titanium segregated at the Mo(110)∥N-terminated wz-AlN(000-1) coincidence interface, one solute atom per 0.84 nm², with AlN strained 1.4% and -0.6% to fit a 6:5 surface-cell match at 19.5° rotation | RPBE (remark: the same calculation in r2SCAN missed its lab check; an idealized interface, with no sites tried inside the AlN; includes a transfer of charge that parted faces wouldn't have) | change in ideal work of separation per segregant atom, Rice-Wang thermodynamic model, segregant on the AlN fracture surface (negative if embrittling): -4.33 eV
Si substituting for Cu at the coincidence interface of Al-terminated θ-CuAl2(001) with TiN(001), one solute atom per 0.72 nm², with TiN strained 0.3% and 0.3% to fit a 1:4 surface-cell match at 0° rotation | r2SCAN (remark: this method missed its lab check; an idealized interface, with no sites tried inside the TiN) | change in ideal work of separation per segregant atom, Rice-Wang thermodynamic model, segregant on the CuAl2 fracture surface (negative if embrittling): -0.38 eV | change in work of separation per unit area, solute on the CuAl2 fracture surface: -0.08 J m⁻²
S at the Ir(111)/bilayer graphene coincidence interface, 1 solute atom/0.83 nm², supercell matching 13:16 surface cells, rotation θ = 13.9°, ε(graphene) = -0.5%, -0.5% | rev-vdW-DF2 (remark: the same calculation in r2SCAN missed its lab check; an idealized interface, with no sites tried inside the graphene) | solute-induced change in the work of separation per solute atom in the Rice-Wang model, solute on the Ir side after fracture (negative = embrittling): -1.30 eV
C at the coincidence interface of Ru(0001) with Ti-terminated TiN(111), one solute atom per 1.01 nm², matched at 16:13 surface cells, rotated by 13.9°, TiN strained by 0.3% and 0.3% | r2SCAN (remark: this method missed its lab check; an idealized interface, with no sites tried inside the TiN; the conductor would break within itself first) | change in ideal work of separation per segregant atom, Rice-Wang thermodynamic model, segregant on the TiN fracture surface (negative if embrittling): 0.32 eV | change in work of separation per unit area, solute on the TiN fracture surface: 0.05 J m⁻²
Au (fcc) sigma-9 (221)[1-10] symmetric tilt boundary containing Bi, A = 0.77 nm² per solute | r2SCAN (remark: only its sign was checked against measurements) | ΔW_sep per solute atom (Rice-Wang), as-cleaved solute site, negative for embrittlement: -0.65 eV | ΔW_sep (solute at its as-cleaved surface site): -0.14 J m⁻²
S substituting for W at the coincidence interface of tetragonal WSi2(110) with Ta-terminated WC-type TaN(0001), one solute atom per 0.71 nm², with TaN strained 3.1% and 2.3% to fit a 4:9 surface-cell match at 0.2° rotation | PBEsol (remark: the same calculation in r2SCAN missed its lab check; an idealized interface, with no sites tried inside the TaN; the conductor would break within itself first) | change in ideal work of separation per segregant atom, Rice-Wang thermodynamic model, segregant on the TaN fracture surface (negative if embrittling): -4.59 eV
S segregant at the Ti-terminated Mo(110)/TiN(111) coincidence interface, one solute atom per 0.98 nm², with TiN strained 0.2% and -2.7% to fit a 14:13 surface-cell match at 0.8° rotation | RPBE (remark: the same calculation in r2SCAN missed its lab check; an idealized interface, with no sites tried inside the TiN) | change in ideal work of separation per segregant atom, Rice-Wang thermodynamic model, segregant on the TiN fracture surface (negative if embrittling): -3.56 eV
Zn substituting for Ni at the Σ5 (310)[001] symmetric tilt grain boundary in CsCl-type NiAl, one solute atom per 0.78 nm² | r2SCAN (remark: not checked against measurements; the host has moments that may be an artifact) | solute-induced change in the work of separation per solute atom in the Rice-Wang model, lowest-energy site on either fracture surface (negative = embrittling): -1.10 eV | W_sep(segregated) − W_sep(clean), solute at the lowest-energy site on either fracture surface: -0.23 J m⁻² | free-surface segregation energy ΔE_seg^FS in NiAl, relative to the solute on a substitutional bulk site, for the most stable site on either fracture surface (negative = segregation favored): -1.75 eV